crystal	case	functional	remark	result
surface reaction CH₂CNHCH₂_ads → CH₂CNHCH_ads + H_ads on single-crystal Ru(0001)	-	harmonic transition-state theory on RPBE//rev-vdW-DF2	-	log₁₀ of the forward rate constant k_f (s⁻¹) at 200 °C 8.4; log₁₀ of the forward rate constant k_f (s⁻¹) at 300 °C 9.2; log₁₀ of the forward rate constant k_f (s⁻¹) at 400 °C 9.8; lg(k_rev/s⁻¹) at 300 °C, site-normalised, unit coverages 7.6
surface reaction Rh(C₂H₅)(CO)₂_ads → Rh(C₂H₄)(CO)₂_ads + H_ads on single-crystal Rh(111)	-	harmonic transition-state theory on RPBE//rev-vdW-DF2	further bonds break past the saddle	log₁₀ of the forward rate constant k_f (s⁻¹) at 200 °C 11.2; log₁₀ of the forward rate constant k_f (s⁻¹) at 300 °C 11.7; log₁₀ of the forward rate constant k_f (s⁻¹) at 400 °C 12.0; lg(k_rev/s⁻¹) at 300 °C, site-normalised, unit coverages 7.7
decomposition of chemisorbed or physisorbed AlH(CH₃)Cl to surface-bound AlH(CH₃) and Cl on Al/Co-terminated CoAl(110)	-	harmonic transition-state theory on RPBE//rev-vdW-DF2	-	log₁₀ of the forward rate constant k_f (s⁻¹) at 200 °C 11.3; log₁₀ of the forward rate constant k_f (s⁻¹) at 300 °C 11.5; log₁₀ of the forward rate constant k_f (s⁻¹) at 400 °C 11.7; lg(k_rev/s⁻¹) at 300 °C, site-normalised, unit coverages 9.6; log10 of the reactive sticking probability at 300 °C 0.0
SiF₂N(CH₃)₂(a) → N(CH₃)₂(a) + SiF₂(a) at the Si-terminated MoSi₂(112) surface, tetragonal polymorph	-	harmonic transition-state theory on rev-vdW-DF2	this method missed its lab check on barriers	log₁₀ of the forward rate constant k_f (s⁻¹) at 200 °C 5.8; log₁₀ of the forward rate constant k_f (s⁻¹) at 300 °C 7.1; log₁₀ of the forward rate constant k_f (s⁻¹) at 400 °C 8.0; lg(k_rev/s⁻¹) at 300 °C, site-normalised, unit coverages 9.5
decomposition of chemisorbed or physisorbed CH₃CHCH to surface-bound CH₂CHCH and H on Al/Ni-terminated NiAl(110)	-	harmonic transition-state theory on RPBE//rev-vdW-DF2	-	log₁₀ of the forward rate constant k_f (s⁻¹) at 200 °C -1.4; log₁₀ of the forward rate constant k_f (s⁻¹) at 300 °C 1.1; log₁₀ of the forward rate constant k_f (s⁻¹) at 400 °C 2.8; lg(k_rev/s⁻¹) at 300 °C, site-normalised, unit coverages 5.0
dissociation of adsorbed CH₃OH into adsorbed CH₃O and H on Br-precovered Mo(110) (6.2 Br atoms per nm²)	simulation cell of 1.12 nm² in the surface plane	harmonic transition-state theory on rev-vdW-DF2	this method missed its lab check on clean surfaces' barriers	log₁₀ of the forward rate constant k_f (s⁻¹) at 200 °C 10.5; log₁₀ of the forward rate constant k_f (s⁻¹) at 300 °C 11.0; log₁₀ of the forward rate constant k_f (s⁻¹) at 400 °C 11.4; lg(k_rev/s⁻¹) at 300 °C, site-normalised, unit coverages -0.9
CH₃CH(CH₃)O* + N₂H₄* -> CH₃CH(CH₃)OH* + NH₂NH* on N/Ti-terminated TiN (100)	-	harmonic transition-state theory on RPBE//rev-vdW-DF2	a lower minimum lies just before the saddle	200 °C forward rate constant per site at unit coverages, log10(k/s⁻¹) 7.1; 300 °C forward rate constant per site at unit coverages, log10(k/s⁻¹) 7.9; 400 °C forward rate constant per site at unit coverages, log10(k/s⁻¹) 8.5
the reaction Ta(CH3O)4* → Ta(CH3O)3* + CH3O* on Si-terminated TaSi2(10-12)	-	harmonic transition-state theory on r²SCAN+rVV10//rev-vdW-DF2	the same calculation in rev-vdW-DF2 missed its lab check on barriers	log₁₀ of the forward rate constant k_f (s⁻¹) at 200 °C 3.7; log₁₀ of the forward rate constant k_f (s⁻¹) at 300 °C 5.0; log₁₀ of the forward rate constant k_f (s⁻¹) at 400 °C 5.9